Calculated properties

Crystal, Case, Theory, Remark, Result
H on O's site in a stack of amorphous SiO2 between Ru(0001) electrodes with 1.1 more O per nm², "1.3 Å from the electrode's outer plane at interface 1, at a site bonded to 1 Ru + 1 Si, 10.5×10¹³ per cm²", r2SCAN meta-GGA, one site in one model; the defect moves or rebonds away from this site, "number of Bader electrons that the electrode gains from the defect 0.31; length of the H atom's shortest bond, to Ru 1.8 Å; Bader charge of the H atom -0.27 e"
F on O's site in a stack of monoclinic HfO₂(001) between Ti₃AlC(001) electrodes, "site coordinated to 2 Hf and 1 Ti, 2.7 Å from the electrode's surface plane at interface 1, 7.5×10¹³ cm⁻²", HSE06 hybrid DFT, one site in one model; the defect moves or rebonds away from this site; run without spin, number of Bader electrons that the electrode gains from the defect 0.13; Bader charge of the F atom -0.86 e
Cl on O's site in a stack of monoclinic HfO2(001) between TaC(001) electrodes, "2.3 Å from the electrode's outer plane at interface 1, at a site bonded to 2 Hf + 1 Ta, 7.5×10¹³ per cm²", HSE06 hybrid DFT, one site in one model, number of Bader electrons that the electrode gains from the defect 0.51; Bader charge of the Cl atom -0.71 e
interstitial Cl in a stack of amorphous Al₂O₃ between Mo(110) electrodes with 6.2 more O per nm², "2.2 Å from the outermost electrode layer at interface 1, areal density 8.9×10¹³ cm⁻²", LAK, one site in one model; includes another atom's leaving its site, number of Bader electrons that the electrode gains from the defect -0.43; Bader charge of the Cl atom -0.86 e